tetragonal barium gold gallium silicide Ba2Au4GaSi3 (P-4m2) by DFT (r2SCAN) => interband ε2 (3 eV) 9.0, interband ε2 (5 eV) 6.3
trigonal intermetallic SrAu2Zn2In (P-3m1) by DFT (r2SCAN) => interband ε2 (0.5 eV) 42, interband ε2 (0.75 eV) 26, interband ε2 (1 eV) 19, interband ε2 (1.25 eV) 16, interband ε2 (1.5 eV) 17, interband ε2 (2 eV) 19
Ti6Pt7Al16 (Fm-3m) by DFT (r2SCAN) => interband ε2 (3 eV) 14, interband ε2 (5 eV) 9.3
cubic thorium rhodium boride Th2Rh6B (Fm-3m) by DFT (r2SCAN) => interband ε2 (3 eV) 14, interband ε2 (5 eV) 18